formula, space group, system, theory, result
Na2MgSiS4, I-42m, -, r2SCAN+rVV10, formation enthalpy -1.29 eV atom⁻¹
Zn5O2F6, P4_332, -, HSE06, formation enthalpy -2.15 eV atom⁻¹
CuTiRuO6, Pc, -, r2SCAN, compression modulus 191 GPa
Li2Al2W3TeO16, P2, -, r2SCAN, calculated E_gap 3.42 eV
Y6Ge4SiTe, P2_1/m, -, r2SCAN, cell volume per atom 24.3 Å3/atom
Ti3O, P312, -, r2SCAN, crystal density 4.90 g/cc; signed distance to the hull of all other phases (positive above) 10 meV/atom; E_coh per atom 5.74 eV atom⁻¹; DOS(EF) 0.52 per eV per atom
NbBO4, I4_1/amd, -, an optimally tuned hybrid (PBE-based), tuned fraction of short-range exact exchange 24.3 %; mean-square spread of the Wannier orbital chosen for optimal tuning 1.05 Å²
PbCd5O4(BO3)2, Pnma, (110) surface plane, r2SCAN, surface energy γ 0.75 J m⁻²
Mg2SnSiP4, Pc, -, HSE06, calculated E_gap 2.37 eV
TaIrSi, Pnma, -, r2SCAN, modulus of elasticity in shear 140 GPa; modulus of elasticity in tension 359 GPa
AgAlSi3O8, P-1, -, HSE06, total magnetic moment per atom 0.00 Bohr magnetons per atom
RbTlCa6Nb16O32, P1, -, PBEsol, crystal density 5.77 g/cc; signed distance to the hull of all other phases (positive above) 9 meV/atom; DOS(EF) 0.08 per eV per atom